Computed values

PdNb2S6 (C2/m, No. 12) by r²SCAN+D3(BJ) -> density of states within about 0.4 eV of the Fermi level 0.135 states/eV per atom
Ca2Pt6Si3 (P31m, No. 157), neutral V_Ca, simulation box of 33 atoms by PBEsol -> density of states within about 0.4 eV of the Fermi level 0.406 states/eV per atom
Rh7Co2 (P-31m) by r²SCAN+rVV10 (remark: not the ground state) -> density of states within about 0.4 eV of the Fermi level 1.236 states/eV per atom, spin polarisation near the Fermi level -9.21 %, largest spin moment on one atom 2.255 μB
WTiO4 (I-4m2), F substituting for O (next to 2 Ti and 1 W), 5% F by r²SCAN+SOC -> density of states within about 0.4 eV of the Fermi level 0.247 states/eV per atom
TiCoSi (P31m, No. 157), Rh_Ti, site fraction 1/9 by HSE06 -> density of states within about 0.4 eV of the Fermi level 0.317 states/eV per atom
Sr6Sb3O2 (I4/mmm, No. 139) by r²SCAN -> density of states within about 0.4 eV of the Fermi level 0.578 states/eV per atom
D024 TiPt3 (P63/mmc), Sn substituting for Ti (site 2 of 2), 1 in 8 by PBEsol (remark: doubtful: the average over energy may be far from the value at the Fermi level itself, and can even change the other way) -> density of states within about 0.4 eV of the Fermi level 0.513 states/eV per atom
MnFeB8 (P2/m, No. 10) by TPSS -> density of states within about 0.4 eV of the Fermi level 0.234 states/eV per atom, spin polarisation near the Fermi level -8.75 %, largest spin moment on one atom 0.551 μB
CaLa2Bi9 (P4/mmm, No. 123), neutral V_La, simulation box of 24 atoms by HSE06 -> density of states within about 0.4 eV of the Fermi level 0.520 states/eV per atom
W3VS7Te (P3m1), neutral Te-on-S antisite (site 2 of 7), 36-atom cell by vdW-DF-C09 -> density of states within about 0.4 eV of the Fermi level 0.222 states/eV per atom, spin polarisation near the Fermi level -12.18 %, net spin moment of the cell 2.032 μB, largest spin moment on one atom 0.567 μB
CaAgGa3 (Fmm2) by r²SCAN -> density of states within about 0.4 eV of the Fermi level 0.317 states/eV per atom
MoN (P3m1), W substituting for Mo, 1 in 18 by PBEsol -> density of states within about 0.4 eV of the Fermi level 0.543 states/eV per atom
Y2Co12P7 (P-6, No. 174), Se_P (site 1 of 3), site fraction 1/14 by r²SCAN+rVV10 (remark: doubtful: the cells may differ in a second way, such as a distortion that only some of them made, so their differences needn't come from the stated change) -> density of states within about 0.4 eV of the Fermi level 0.473 states/eV per atom, spin polarisation near the Fermi level 20.48 %, net spin moment of the cell 12.53 μB, largest spin moment on one atom 1.264 μB
LaPd5Al2 (I4/mmm, No. 139), neutral V_Al, simulation box of 32 atoms by HSE06 -> density of states within about 0.4 eV of the Fermi level 0.262 states/eV per atom
Zr5AlSn3 (P63/mcm, No. 193), Si_Al, site fraction 1/4 by AM05 -> density of states within about 0.4 eV of the Fermi level 0.659 states/eV per atom
Sc6Ru5Ag (Immm, No. 71) by LDA -> density of states within about 0.4 eV of the Fermi level 0.649 states/eV per atom
Mg3La3Au2In (P31m, No. 157), Al_Mg, site fraction 1/9 by PBEsol -> density of states within about 0.4 eV of the Fermi level 0.717 states/eV per atom
NbNiGe (I4/mmm, No. 139) by HSE03 -> density of states within about 0.4 eV of the Fermi level 0.518 states/eV per atom
Sn3Te2S2 (P-1, No. 2) by HSE12s -> density of states within about 0.4 eV of the Fermi level 0.315 states/eV per atom
Co2Pt (Pnma) by PBEsol -> density of states within about 0.4 eV of the Fermi level 1.104 states/eV per atom, spin polarisation near the Fermi level -51.78 %, largest spin moment on one atom 1.802 μB
ScCu2Si (Cmcm), Sb substituting for Si, 1 in 8 by r²SCAN -> density of states within about 0.4 eV of the Fermi level 0.371 states/eV per atom
NiAs-type titanium(II) sulfide, Cr_Ti, site fraction 1/18 by PBEsol -> density of states within about 0.4 eV of the Fermi level 0.603 states/eV per atom, spin polarisation near the Fermi level 3.35 %, net spin moment of the cell 0.772 μB, largest spin moment on one atom 1.176 μB
YPdGa2Al4 (P4/mmm, No. 123), neutral Al_Y, simulation box of 32 atoms by HSE06 -> density of states within about 0.4 eV of the Fermi level 0.218 states/eV per atom
ZnC (P63/mmc) by r²SCAN -> density of states within about 0.4 eV of the Fermi level 0.137 states/eV per atom
NbCoNiAl (F-43m, No. 216), neutral V_Nb, simulation box of 32 atoms by WC -> density of states within about 0.4 eV of the Fermi level 0.950 states/eV per atom, spin polarisation near the Fermi level -4.89 %, net spin moment of the cell 2.742 μB, largest spin moment on one atom 0.419 μB
LaSc3Al8 (Cm, No. 8), neutral La_Sc (next to 12 Al and 4 Sc), simulation box of 36 atoms by HSE03+SOC -> density of states within about 0.4 eV of the Fermi level 0.489 states/eV per atom
Ti5Nb5Si6 (Cm, No. 8) by r²SCAN -> density of states within about 0.4 eV of the Fermi level 0.731 states/eV per atom
ScPd4As2 (P42/mnm, No. 136) by LDA -> density of states within about 0.4 eV of the Fermi level 0.615 states/eV per atom
TaMoC2 (P3), Zr substituting for Ta (site 1 of 3), 1 in 9 by r²SCAN -> density of states within about 0.4 eV of the Fermi level 0.299 states/eV per atom
Mg4RhPd2Au (R-3m) by BLYP -> density of states within about 0.4 eV of the Fermi level 0.366 states/eV per atom
YPt2Cu (P4/mmm), Fe substituting for Pt, 1 in 16 by PBEsol -> density of states within about 0.4 eV of the Fermi level 0.261 states/eV per atom, spin polarisation near the Fermi level -40.07 %, net spin moment of the cell 1.301 μB, largest spin moment on one atom 1.863 μB
SrPF (Cmcm, No. 63) by HSE06 -> density of states within about 0.4 eV of the Fermi level 0.130 states/eV per atom